First-principles data

Within DFT-r2SCAN, monoclinic ordered Sr₀.₂₅Ca₁.₇₅Hf₃O₈ (space group Cm, monoclinic) is found to have a density of 6.79 g/cm³, an energy above competing phases of 65 meV/atom and a cohesive energy of 7.15 eV/atom.
cubic Ba2 Mo1 O6 Zn1 (space group Fm-3m, cubic) was studied in r2SCAN+U, where its volume equals 13.3 Å³ per atom.
Within DFT-r2SCAN, a (110)-oriented monoclinic Ag2 Ge1 In2 S6 surface (space group Cc, monoclinic) is found to have a surface energy of 0.31 J/m².
Within DFT-r2SCAN, the (110) surface of Na2Pt3B (space group P4332) is found to have a surface energy of 0.78 J/m².
An Ag interstitial (Agᵢ) in orthorhombic ordered Cd₀.₂Zn₀.₈Te₀.₈S₀.₂ (space group Imm2, orthorhombic) was studied in r2SCAN+rVV10, where its volume that one added Ag atom takes up equals 22.6 Å³ and its change of the cell's net moment with one Ag atom added equals 0.87 μB.
chalcopyrite CuAlS2 (space group I-42d) was studied in derived from HSE06+D3, and from the study of doping limits (r2SCAN, against HSE06's band edges), where its span between the two doping limits equals 1.94 eV.
Within DFT-r2SCAN, a (110)-oriented orthorhombic Al2 Ga1 Pd5 surface (space group Cmmm, orthorhombic) is found to have a surface energy of 1.56 J/m².
The (131) surface of MoGa2 (space group Cmcm) (slab: large) was studied in RPBE, where its adsorption energy of OH by RPBE equals -0.356 eV.
a (110)-oriented orthorhombic Cu3 Ga2 Sr1 surface (space group Cmcm, orthorhombic) was studied in DFT-r2SCAN (remark: on the Cu side of (110), N next to Cu and Sr, H to Cu), where its barrier to splitting adsorbed NH3 in r2SCAN equals 1.06 eV, its barrier to splitting gaseous NH3 in r2SCAN equals 0.26 eV, its energy of NH3's fragments side by side in r2SCAN equals -1.17 eV and its transition-state energy for splitting NH3 in r2SCAN equals 0.26 eV.
Within r2SCAN+rVV10, a (001)-oriented triclinic Hf2 Na6 O7 surface (space group P-1, triclinic) (remark: about 1.0 eV more on a face of like energy) is found to have a semilocal electron affinity of 0.28 eV and a semilocal ionisation energy of 3.61 eV.
Within DFT-r2SCAN, the (110) surface of Ni4Ta2O9 (space group Pbcn) is found to have a surface energy of 1.21 J/m².
Within the study of doping limits (r2SCAN, against HSE06's band edges), CaLaAlO4 (space group I4mm) is found to have a n-type doping limit below the conduction-band bottom of 0.05 eV and a p-type doping limit above the valence-band top of 1.25 eV.
K2AuSb (space group Cmcm) was studied in G0W0 with spin-orbit coupling, where its computed band gap equals 1.74 eV.
a (010)-oriented orthorhombic Ir5 Ru1 surface (space group Cmmm, orthorhombic) was studied in DFT-r2SCAN, where its work function equals 5.53 eV.
a (110)-oriented tetragonal Ag1 Cu8 surface (space group I4/mmm, tetragonal) was studied in DFT-r2SCAN, where its surface energy equals 1.48 J/m².
Within r2SCAN+rVV10, trigonal I1 Si1 Y1 (space group P-3m1, trigonal) is found to have a bulk modulus of 34 GPa.
Within r2SCAN+rVV10, orthorhombic Ga1 O1 Y3 (space group Pnma, orthorhombic) is found to have a density of 5.62 g/cm³, an energy above competing phases of 48 meV/atom, a cohesive energy of 5.37 eV/atom and a states at Fermi level of 0.63 per eV per atom.
Within DFT-r2SCAN, monoclinic Fe1 Ge1 Mn4 (space group Cm, monoclinic) is found to have a formation energy of -0.02 eV per atom.
Within r2SCAN+rVV10, MgHgSnSe4 (space group I-4) is found to have a bulk modulus of 34 GPa.
Within DFT-r2SCAN, a (11-21)-oriented hexagonal P1 Ti2 surface (space group P-62m, hexagonal) is found to have a surface energy of 1.87 J/m².
Within RPA, on RPBE's structures, the (110) surface of TiMoAs2 (space group Pmc21) (sites: 2) is found to have an adsorption energy of CO in the RPA of -1.28 eV.
The (102) surface of Lu2NiAg (space group P4/mmm) (no spin) was studied in DFT-r2SCAN, where its work function equals 3.36 eV.
Within r2SCAN+rVV10, orthorhombic C4 K1 La1 N8 Si1 (space group P2₁2₁2, orthorhombic) is found to have a computed band gap of 4.34 eV.
In experiments on CoPt (phase not stated), the band gap is 0 eV (metallic, no gap). Within DFT-r2SCAN, L10 CoPt (space group P4/mmm, tetragonal) is found to have a computed band gap of 0.00 eV.
hexagonal Cu2 Sr1 Zn3 (space group P6/mmm, hexagonal) was studied in DFT-r2SCAN, where its volume equals 17.2 Å³ per atom.
orthorhombic Au2 La1 (space group Imma, orthorhombic) was studied in DFT-PBEsol, where its net magnetic moment equals 0.00 μB per atom.
Within DFT-r2SCAN, a (001)-oriented tetragonal Al4 Ca1 surface (space group I4/mmm, tetragonal) (slab: large) is found to have an adsorption energy of O by r2SCAN of -2.22 eV.
A neutral Bi monovacancy (V_Bi) in trigonal Bi2 Sb1 Se3 (space group P-3m1, trigonal) (Bi-rich growth conditions) was studied in r2SCAN+rVV10, where its formation energy equals 1.38 eV.
Within DFT-r2SCAN, a (01-11)-oriented trigonal Ga1 Ge1 Sb1 surface (space group P-3m1, trigonal) (remark: on (01−11), next to Ge and Sb) is found to have an energy of H2's fragments side by side in r2SCAN of -0.84 eV.
CsCl-type MgRh (space group Pm-3m, cubic) was studied in r2SCAN+rVV10, where its formation energy equals -0.44 eV per atom.
Within r2SCAN+rVV10, Ca4DyO(BO3)3 (space group Cm) is found to have a formation energy of -3.29 eV per atom.
orthorhombic Cs2 Hf1 O3 (space group Cmc2₁, orthorhombic) was studied in DD-r2SCANH with spin-orbit coupling, where its excess of the least direct gap over the band gap by DD-r2SCANH equals 0.10 eV.